Computed values

Calculations on Ga2SSe2 (Imm2) with TASK yield an electron effective mass m* of 0.26 mₑ.